Calculated properties

We ran B3LYP-D4/C-PCM on the first transition state in the aqueous cleavage of the Zr-O bond of Zr(OH)3-OZr(OH)3 (a cluster model of ZrO2) by HF (6 further explicit waters, etchant at 1 mol/L, a path on which the metal first binds the new group; at this point: Zr-F forms) and found that its Zr–O_LG distance (LG: leaving group) is 1.998 Å, its abs(ν_imag) is 304 cm⁻¹, its incipient Zr–F bond length is 2.760 Å and its angle of the bond being formed to the leaving-group bond is 83 deg.

When SiH3 adsorbed on the Si-terminated Mo3Si(110) surface pre-covered by 14.8 F nm⁻² (simulation cell of 1.35 nm² in the surface plane) is calculated with rev-vdW-DF2 (remark: the surface itself rearranges; the layer rearranges into a lower form than its reference; the layer has a lower arrangement that the search missed; may include a further rebuilding of the surface), the net QTAIM charge on the adsorbate is -0.01 e, the ΔWF on adsorption is -0.28 eV and the highest-frequency harmonic mode of the adsorbate is 2195 cm⁻¹.

When the aqueous cleavage of the Si-N bond of Si(NH2)2(OH)-NHSiH3 (a cluster model of silicon nitride) by F⁻ (6 further explicit waters, etchant at 1 mol/L, associative path) is calculated with PBE0-D3(BJ)/SMD//B3LYP-D4 (remark: this method missed its lab check; ωB97M-V's Si-N barriers are far below those from measured etch rates), the Gibbs free energy of activation ΔG‡ at 25 °C for the greatest climb from the reactants or any previously reached minimum is 46.4 kJ mol⁻¹ and the decadic logarithm of the Eyring–Polanyi rate per bond in s⁻¹ at 25 °C with etchant at 1 mol dm⁻³ is 4.7.

When an O atom (bonded to 2 Ga and 1 Zn at 1.81 to 1.96 Å) in amorphous mixed oxide of indium, gallium and zinc in the atomic proportions 1:4:1 (pristine, quenched model 5) is calculated with LAK on r²SCAN geometries (remark: such values missed their lab check; a learned potential made the glass), the ¹⁷O NMR quadrupolar coupling parameter C_Q is 5.81 MHz.

We ran HSE06 hybrid DFT on a pair made of a silicon dopant on a zirconium site and a silicon dopant on a zirconium site in monoclinic ZrO2 (charge +1, spin 1/2, about C1 symmetry, nucleus: O with 1 O at 2.13 Å and 3 Zr at 2.16 to 2.21 Å, with the most spin) and found that its ¹⁷O isotropic hyperfine coupling constant is -79.6 MHz, its ¹⁷O dipolar hyperfine coupling T (A∥ = a_iso + 2T) is -96.0 MHz, its oxygen-17 quadrupole coupling constant (QCC) is -8.76 MHz, its ηQ is 0.10, its spin density integrated over the atom's Voronoi cell is 0.599 electrons and its Ns↑ − Ns↓ in the atom's PAW sphere is 0.014 electrons.

We ran HSE06 hybrid DFT on a pair made of a strontium dopant on a hafnium site and an oxygen vacancy in ZrHfO4 [Pc, no. 7] (polar orthorhombic phase, Hf and Zr in alternate (001) planes, charge +1, spin 1/2, on the O site with 2 Hf and 1 Zr at a mean 2.11 Å, about C1 symmetry, nucleus: Zr with 7 O at 2.07 to 2.26 Å, 2.07 Å from the atom with the most spin) (remark: this charge is never the stable one; the isotropic part lacks core polarization) and found that its axial hyperfine parameter b of ⁹¹Zr (defined by A∥ = a + 2b) is -0.73 MHz.

We ran binary-encounter-Bethe (BEB) theory on G0W0 levels//ωB97X-D3(BJ) on gaseous InMeI2 (name: diiodo(methyl)indium) (remark: not checked against measurements) and found that its σ_ion (total, electron impact, 70 eV) is 18.3 Å², its σ_ion (total, electron impact, 100 eV) is 17.0 Å², its σ_ion (total, electron impact, 200 eV) is 12.9 Å², its σ_ion (total, electron impact, 500 eV) is 7.38 Å² and its σ_ion (total, electron impact, 1000 eV) is 4.44 Å².

We ran harmonic transition-state theory on r²SCAN+rVV10//rev-vdW-DF2 on the reaction Ir(Me-amd)(CO)2* → Ir(CO)2* + Me-amd* on Ir(111) precovered with 5.6 CO per nm² (1.61 nm² cell, Me-amd: N,N'-dimethylacetamidinate) (remark: the same calculation in rev-vdW-DF2 missed its lab check on clean surfaces' barriers; a lower path may have been missed; DFT didn't follow the whole path; may be too fast, as any rise to the separated fragments isn't counted) and found that its log10(k1/s⁻¹), forward step, T = 200 °C is 4.4, its log10(k1/s⁻¹), forward step, T = 300 °C is 5.7, its log10(k1/s⁻¹), forward step, T = 400 °C is 6.6 and its log10 of the unblocked reaction probability per gas-surface encounter at 300 °C (no blocking by the layer) is 0.0.

When the ligand transfer F* + SiCl(CH3)3 → Cl* + SiF(CH3)3, which hands Cl to a top Mg atom (originally bonded to 5 F) on (110) facet of MgF2 (lateral cell area of 1.58 nm²) is calculated with HSE06-D3(BJ)//r²SCAN+rVV10 (remark: not checked against measurements), the energy of the lowest-energy bound state located relative to the separated reactants is -1.49 eV.

We ran r2SCAN meta-GGA on a Zn atom (bonded to 4 O; 3.05 Å from the defect) at an O vacancy (charge +2; the missing O was bonded to 1 Ga and 3 Zn; nearest metals Zn at 1.7 Å, Zn at 2.4 Å, Ga at 2.4 Å, Zn at 3.0 Å and Ga at 3.3 Å) in amorphous In-Ga-Zn oxide (In:Ga:Zn = 1:1:2) (remark: such values missed their lab check; a learned potential made the glass; includes a lasting rearrangement of the glass) and found that its zinc-67 quadrupolar coupling C_Q is 27.7 MHz and its asymmetry parameter η of the electric field gradient tensor is 0.84.

We ran HSE06 on r²SCAN geometries on an O atom (bonded to 4 Zn; 3.05 Å from the defect) at an O vacancy (charge 0; the missing O was bonded to 2 In and 2 Zn; nearest metals In at 1.8 Å, Zn at 1.8 Å, Zn at 2.5 Å, In at 2.7 Å and Zn at 3.1 Å) in amorphous In-Zn oxide (In:Zn = 1:2) (remark: such values missed their lab check; a learned potential made the glass) and found that its ¹⁷O NMR quadrupolar coupling parameter C_Q is -3.91 MHz.

We ran r²SCAN molecular dynamics on the recoil ejection of F from the surface of p(2×2)-reconstructed Ge(100) slab (initially adsorbate-free, tilted dimers) with F added at a surface density of 12.5 nm⁻² (outermost F atom with 1 F-Ge bond to the surface, recoil along the outward surface normal, 1.28 nm² cell, 0 K) (remark: this method missed its lab check on differences between elements' cohesive energies; from the kinematics of one elastic head-on hit from behind, so not a sputtering threshold) and found that its minimum incident He ion energy to reach the recoil threshold is 9.21 eV, its minimum incident Ne ion energy to reach the recoil threshold is 5.30 eV, its minimum incident Ar ion energy to reach the recoil threshold is 6.06 eV, its minimum incident Kr ion energy to reach the recoil threshold is 8.79 eV, its minimum incident Xe ion energy to reach the recoil threshold is 12.0 eV and its electron energy at which the maximum energy transfer T_max equals the threshold recoil energy is 44.0 keV.

When Cr in hcp Ru at the symmetric tilt grain boundary with boundary plane (11-22) and rotation axis [1-100] (solute on the Ru site 2.3 Å away from the interface plane, boundary area of 0.95 nm² per solute atom) is calculated with r2SCAN meta-GGA (remark: this method missed its lab check), the E_seg vs. substitutional solute in bulk Ru (E_seg < 0: segregation favored) is -0.03 eV.

We ran RPBE on Cu_Al substitutional defect at the coincidence-site interface of RuAl(110) and cubic (3C) SiC(111) with Si termination (1.64 nm² of interface per solute atom, surface cell ratio 13:20, relative rotation 16.1°, residual SiC strain 0.8% / -1.3%) (remark: not checked against measurements; an idealized interface, with no sites tried inside the SiC) and found that its energy of the solute at its most stable segregation site minus that on a substitutional site in bulk RuAl is -0.80 eV.

We ran ωB97M-V/SMD//B3LYP-D4 with no outer waters on the aqueous equilibrium [Zr(OH)2(H2O)6]²⁺ + C7H6O3 ⇌ [Zr(C7H4O3)(H2O)6]²⁺ + 2 H2O (ligand, in any protonation state: salicylate) (remark: not checked against measurements, and ωB97M-V/SMD's mean absolute error on binding constants is 9.3 log units) and found that its common logarithm of the reaction equilibrium constant at 25 °C is 4.6 and its ΔG° of reaction at 25 °C is -26.4 kJ mol⁻¹.

We ran binary-encounter-Bethe (BEB) theory on Hartree-Fock orbitals with an ωB97M-V threshold on gaseous Cu(hfac)2 (name: bis(hexafluoroacetylacetonato)copper) (remark: not checked against measurements) and found that its σ_max (total electron-impact ionization) is 31.2 Å² and its electron energy at the peak of the ionisation cross section is 117 eV.

We ran r2SCAN meta-GGA on an In atom (bonded to 5 O; 3.64 Å from the defect) at an O vacancy (charge +2; the missing O was bonded to 2 In and 1 Zn; nearest metals Zn at 2.3 Å, In at 2.3 Å, In at 2.5 Å, Zn at 3.0 Å and Zn at 3.1 Å) in a-In-Zn-O (cation ratio In:Zn = 5:1) (remark: not checked against measurements; a learned potential made the glass; without the cell's charged background, about 0.2 eV higher per unit of positive charge; with the core hole its sign may differ) and found that its initial-state In 1s core-level shift (CLS) from the mean In binding energy in the defect-free film is -0.15 eV and its In 1s BE shift (initial state only, same atom, defective minus pristine) is 0.05 eV.

We ran ωB97X-D3(BJ) on the gas-phase oxidative-addition pathway from CoH(PF3)3 + SiH2Cl2 to CoH(SiH2Cl)Cl(PF3)3 (remark: an atom bridges the metal and another atom in the product) and found that its Hirshfeld partial charge on Co in the reaction product is -0.22 e.

When the •Ga≡N3 defect near the Al2O3/Al0.25Ga0.75N(0001) interface (0.9 Å into the Al0.25Ga0.75N from interface 1, the Ga face, (0001), of Al0.25Ga0.75N against Al2O3, total charge 0, reaction: among the atoms of Ga-F + H2O, a step that breaks Ga-F, O-Al, Al-F and O-H and forms O-H, Al-O and Al-F) is calculated with r2SCAN meta-GGA (remark: one path at one site in one model; a more direct path may be much lower; not checked against measurements), the energy of the activated complex (ref. charge-neutral passivated site alone and free H2O) is 1.26 eV.

When the ligand transfer F* + Al(NMe2)3 → NMe2* + AlF(NMe2)2, which hands NMe2 to a top Zn atom (originally bonded to 4 F and 1 O) on fluorinated (10-10) facet of wurtzite-phase ZnO carrying 11.9 F per square nanometre (lateral cell area of 1.34 nm²) is calculated with RPBE//r²SCAN+rVV10 (remark: r2SCAN+rVV10 missed its lab check on barriers; a lower path may exist; its electronic state is in doubt; the surface is metastable, as it has a lower form), the intrinsic barrier from the adsorbed state is 1.14 eV, the TS energy relative to separated reactants is 0.29 eV and the reverse activation energy from the adsorbed products is 1.08 eV.

When an In atom (bonded to 6 O at 2.05 to 2.36 Å) in amorphous mixed oxide of indium, gallium and zinc in the atomic proportions 2:3:1 (pristine, quenched model 7) is calculated with LAK on r²SCAN geometries (remark: such values missed their lab check, which had only other elements; a learned potential made the glass), the ¹¹⁵In nuclear quadrupole coupling constant (C_Q) is 279 MHz.

When one impact of a neutral 5 eV Cl atom on fluorinated m-HfO2(-111) slab with F coverage of 18.3 nm⁻² (at normal incidence onto a 0 K slab, aimed 0.1 Å from the highest Hf, flight line 0.54 Å from F (1.8 Å above the top) and 0.10 Å from Hf (at the top), depth below the top host atom, heights above it negative) is calculated with r²SCAN molecular dynamics (remark: the total energy wasn't well conserved; one trajectory, not a mean), the E_kin,proj(t = 1.3 fs) is 5.05 eV, the E_kin,proj(t = 13.3 fs) is 5.07 eV, the E_kin,proj(t = 25.4 fs) is 4.48 eV, the E_kin,proj(t = 35.6 fs) is 2.08 eV, the E_kin,proj(t = 42.8 fs) is 1.02 eV and the E_kin,proj(t = 72 fs) is 0.93 eV.

We ran r²SCAN+rVV10 on the etch step (*Ge)2(*SiH)Ge• + Br2(g) → (*Ge)2(*SiH)GeBr + Br(g) (the dangling bond taking Br from Br2) on Si0.5Ge0.5(100)-(2×1):H (one H per dimer atom) (periodic slab with a lateral area of 1.22 nm²) (remark: not checked against measurements; one random arrangement of the alloy; other bonds change too; without the halogen atom's spin-orbit coupling) and found that its reaction energy ΔEr (free reactants → free products) is -1.11 eV.

When the band of the Si-O stretch of O bonded to Ga and Si (mixed with the Ga-O stretch of O bonded to Ga and Si; one mode per cell) at the reacting site before the step O-H* + O-SiH2(NHtBu)* → (O)2SiH2* + tBuNH2 (earlier: SiH2(NHtBu)2 binds at O-H and loses NHtBu as tBuNH2) on OH-terminated amorphous InGaZnO4 (6.9 OH nm⁻²) (lateral cell size 1.2 nm²) is calculated with r²SCAN+rVV10 (remark: such values missed their lab check in r2SCAN+rVV10; one small patch, and a learned potential made the glass), the harmonic frequency ω is 984 cm⁻¹ and the harmonic frequency of the deuterated isotopologue (D replacing H) is 981 cm⁻¹.